* Li3Ga (space group Fm-3m, No. 225): GGA-PBE density of states within about 0.2 eV of the Fermi level 0.401 states/eV per atom, mean Fermi velocity 8.071 10⁵ m/s
* ZrHfGeN (space group R3m, No. 160), +1.5% axial strain in the [0001] direction: LDA density of states within about 0.2 eV of the Fermi level 0.395 states/eV per atom, mean Fermi velocity 6.319 10⁵ m/s
* NiZnSn2 (space group P-3m1, No. 164): GGA-PBEsol density of states within about 0.2 eV of the Fermi level 0.384 states/eV per atom, mean Fermi velocity 8.914 10⁵ m/s
* NiCu3 (space group P-6m2, No. 187): WC density of states within about 0.2 eV of the Fermi level 0.504 states/eV per atom, mean Fermi velocity 5.497 10⁵ m/s
* InB2Sb3 (space group P3m1), at 1.5 GPa: GGA-PBE density of states within about 0.2 eV of the Fermi level 0.385 states/eV per atom
* AuSbTeSe (space group R3m, No. 160): revPBE density of states within about 0.2 eV of the Fermi level 0.327 states/eV per atom
* ZrTiCo2Si4 (space group Pm, No. 6): GGA-PBE density of states within about 0.2 eV of the Fermi level 0.509 states/eV per atom
* LiCd (space group Pm-3m, No. 221), pressurized to 1 GPa: PW91 density of states within about 0.2 eV of the Fermi level 0.327 states/eV per atom, mean Fermi velocity 11.31 10⁵ m/s
* Ta3Ge (space group Pm-3m): r²SCAN density of states within about 0.2 eV of the Fermi level 0.842 states/eV per atom
* LaMnZn2 (space group P4/mmm), -1.5% biaxial strain in the (001) plane: r²SCAN density of states within about 0.2 eV of the Fermi level 0.653 states/eV per atom, mean Fermi velocity 4.545 10⁵ m/s, spin polarisation near the Fermi level -1.44 %, largest spin moment on one atom 3.756 μB
* AgSn2 (space group Fm-3m, No. 225): GGA-PBE (remark: doubtful) density of states within about 0.2 eV of the Fermi level 0.531 states/eV per atom, mean Fermi velocity 10.24 10⁵ m/s
* Ga2PSb (space group P3m1), +2% biaxial strain in the (0001) plane: BLYP density of states within about 0.2 eV of the Fermi level 0.078 states/eV per atom, energy relative to the unstrained cell 7.258 meV/atom, mean in-plane stress, positive in tension 1.985 GPa
* LiInOTe (space group Pmm2, No. 25), -1.5% equibiaxial strain in (001): r²SCAN (remark: doubtful: it relaxed to a cell whose proportions differ from the given one's by over 8%) density of states within about 0.2 eV of the Fermi level 0.199 states/eV per atom, mean Fermi velocity 4.314 10⁵ m/s, energy relative to the unstrained cell 1.101 meV/atom, mean in-plane stress, positive in tension -0.567 GPa
* SnGe3 (space group P-4m2), +2% biaxial strain in the (100) plane: PW91 density of states within about 0.2 eV of the Fermi level 0.087 states/eV per atom
* TiWCr2C2 (space group P4mm, No. 99), +1.5% axial strain in the [110] direction: GGA-PBEsol density of states within about 0.2 eV of the Fermi level 0.603 states/eV per atom, energy relative to the unstrained cell 4.010 meV/atom, uniaxial stress, positive in tension 8.174 GPa
* Ca3Hg2 (space group P4/mbm), +0.75% biaxial strain in the (110) plane: GGA-PBE density of states within about 0.2 eV of the Fermi level 0.805 states/eV per atom, energy relative to the unstrained cell 0.545 meV/atom, mean in-plane stress, positive in tension 0.344 GPa
* ZrTiSiGe (space group Pmm2), +3% uniaxial strain along [100]: GGA-PBE density of states within about 0.2 eV of the Fermi level 0.543 states/eV per atom, mean Fermi velocity 3.681 10⁵ m/s
* PtNi3GeSi3 (space group Pm, No. 6), -3% axial strain in the [001] direction: LDA density of states within about 0.2 eV of the Fermi level 0.291 states/eV per atom
* Ti2PdNiSi4 (space group Pm, No. 6): MS2 (remark: doubtful) density of states within about 0.2 eV of the Fermi level 0.286 states/eV per atom
* Ni3Ga2Sn2 (space group Cm, No. 8), +1% axial strain in the [100] direction: GGA-PBE density of states within about 0.2 eV of the Fermi level 0.479 states/eV per atom, energy relative to the unstrained cell 0.285 meV/atom, uniaxial stress, positive in tension 0.871 GPa
* PdNb2S3Se3, 2D form, isotropic in-plane strain of +4.8%: WC density of states within about 0.2 eV of the Fermi level 0.155 states/eV per atom
* Hf2HgN2 (space group P4mm, No. 99): PW91 density of states within about 0.2 eV of the Fermi level 0.420 states/eV per atom
* CsKCr4As4 (space group C2/m, No. 12), pressurized to 1 GPa: GGA-PBE density of states within about 0.2 eV of the Fermi level 0.336 states/eV per atom
* Ti3Ag (space group Pm-3m, No. 221), +1% equibiaxial strain in (001): GGA-PBEsol density of states within about 0.2 eV of the Fermi level 1.870 states/eV per atom, mean Fermi velocity 1.565 10⁵ m/s